First-principles data

crystal; space group; case; method; remark; lattice thermal conductivity perpendicular to the c axis at 300 K [W/m·K]; lattice thermal conductivity along the c axis at 300 K [W/m·K]
4H-CSi; #186; vanadium dopant on a carbon site, polytype 4H, cubic-like (k) C position, uncharged, 3 unpaired e⁻, V displaced on relaxation to an interstitial-like position next to the vacated site, 1E20 defects/cm3; PBEsol (partly with r2SCAN force constants) + T-matrix and Boltzmann transport; "the same calculation in r2SCAN missed its lab check; leaves out scattering by the defect's spin or reorientation; from a small supercell, whose images affect the defect strongly"; 158; 150